Simulation summary

1. Al1 As1 (#216), full screw dislocation, Burgers vector 1/2⟨110⟩, line along ⟨110⟩, core structure: glide set, reconstructed with a double period, dipole array with cores 20 Å apart: HSE06 on r2SCAN geometries (remark: the same calculation in r2SCAN missed its lab check) core energy above that of the lowest structure in r2SCAN 0.026 eV/Å
2. GaSb (F-43m), 90° Shockley partial, Burgers vector 1/6⟨112⟩, line along ⟨110⟩, glide plane (111), core structure: glide set, with the single-period reconstruction, dipole array with cores 21 Å apart: HSE06 on r2SCAN geometries (remark: the same calculation in r2SCAN missed its lab check; the cell has little or no gap, so it may not be converged; an electronic state is unsure) core energy above that of the lowest structure in r2SCAN (mean of the Ga and Sb cores) 0.043 eV/Å
3. BN (F-43m), 30° Shockley partial, Burgers vector 1/6⟨112⟩, line along ⟨110⟩, glide plane (111), core structure: shuffle set, without the glide set's core column, dipole array with cores 12 Å apart: dielectric-dependent r2SCAN hybrid on r2SCAN geometries (remark: the same calculation in r2SCAN missed its lab check) core energy above that of the lowest structure in r2SCAN (mean of the B and N cores) 0.987 eV/Å